At the r²SCAN level, a (101) thin film of SbSc2 (ca. 7 Å thick, outermost scandium exchanged for yttrium) shows a theoretical energy band gap of 0.00 eV.

At the PBEsol level, CoCu2Mo2Rh3 (C222) (remark: doubtful: it relaxed to a cell whose proportions differ from the given one's by over 8%) shows an E_form of -0.07 eV per atom.

According to r²SCAN, Co substituting for Au (site 4 of 4) in Au9CuIn2 (P4/mmm) (1 in 18) has a length of lattice vector a of 4.096 Å, a c-axis length of 12.47 Å, an average distance from the dopant site to its 12 nearest neighbors of 2.835 Å and a per-atom volume change ΔV/V0 of -1.095 %.

According to r²SCAN, the (11-20) HgSSeZn surface (R3m) (4.0 Å thick layer) has an ionization energy of 6.02 eV.

At the mBEEF level, FePtSc2 (P4/mmm) (remark: doubtful: it includes the strain energy of another functional's geometry) shows an E_form of -0.75 eV per atom.

According to r²SCAN, Cr at the Zn position in chalcopyrite GeP2Zn (sublattice concentration 1/8) has a substitution energy E_sub of 1.06 eV.

At the PBEsol level, ZnCd5S5Se (P2) shows a V/N of 24.2 A^3/atom.

At the r2SCAN+SOC level, Lu substituting for Zr (site 1 of 4) in Zr5Te6 (P-3m1) (1 in 15) (remark: doubtful: it includes the strain energy of another functional's geometry) shows a substitution energy E_sub of -0.30 eV.

At the r²SCAN level, Co3NiPt (Cm) shows a bulk modulus B0 of 221 GPa.

According to LDA, the (010) MoTa5 surface (Cmmm) (13.8 Å thick layer) (remark: doubtful: it includes the strain energy of another functional's geometry) has an E_surf of 2.75 J/m^2.

In the lab, bulk V (phase not stated) shows a band gap of 0 eV (metallic, no gap). At the v2-sregTM level, the (001) V surface (Fd-3m) (8.0 Å thick layer) shows a theoretical energy band gap of 0.00 eV.

At the vdW-DF3-opt1 level, Sr at the Ca position (18-fold site) in BCaPdPt3 (P6/mmm) (with 25% strontium) shows a density of states N(E) averaged over approximately EF ± 0.4 eV of 0.469 states/eV per atom.

According to mBEEF, Ti at the Zr position in Ge2TaV2Zr (P4mm) (sublattice concentration 1/4) (remark: doubtful: it includes the strain energy of another functional's geometry) has a substitution energy E_sub of 0.37 eV.

According to r²SCAN, the (110) brannerite O6Ti2U surface (3.4 Å thick layer) has an E_surf of 0.83 J/m^2.

At the PBEsol level, As at the Te position (6-fold site) in AgO3Te (P21/m) (sublattice concentration 1/8) shows a theoretical largest energy gap near the Fermi level of 1.150 eV and a theoretical energy gap between occupied and unoccupied states of 0.000 eV.

According to HSE06, a neutral Mo-on-W antisite (site 1 of 2) in NbW2MoTe8 (P3m1) (36-atom cell, from the pure elements) (remark: doubtful: it includes the strain energy of another functional's geometry) has a formation enthalpy of -0.63 eV.

At the PBEsol level, Mn2VS4 (C2/m) shows a polycrystalline longitudinal sound velocity of 5.839 km s⁻¹, a transverse wave speed cT in a polycrystalline solid of 3.551 km s⁻¹ and a ΘD (elastic) of 481.9 K.

According to PBEsol, the (11-20) MgPb4S2Se3 surface (R3m) (4.2 Å thick layer) (remark: doubtful: the cells may differ in a second way, such as a distortion that only some of them made, so their differences needn't come from the stated change) has an E_vac − E_CBM of 3.05 eV.

According to PBEsol, Cl6CsNaRbY (F-43m) has a ΘD (elastic) of 203.7 K.

According to OFR2, the (001) surface of Ni3P (Cmcm) (6.6 Å film) (remark: doubtful: it includes the strain energy of another functional's geometry) has an E_surf of 2.11 J/m^2.

According to r²SCAN, CsRb3SSe4Te (Cm) has a V/N of 36.2 A^3/atom.

At the rVV10 level, Bi substituting for Se (site 3 of 5) in NbMo3S3Se5 (Cm) (1 in 10) shows a substitution energy E_sub of 1.95 eV.

According to r2SCAN+D3(BJ)-ATM, W at the Al position in AlCTi2 MAX phase (sublattice concentration 1/8) has a density of states N(E) averaged over approximately EF ± 0.4 eV of 0.527 states/eV per atom.

At the r²SCAN level, Br4Cl2K2Nb (C2/m) shows a V/N of 30.3 A^3/atom.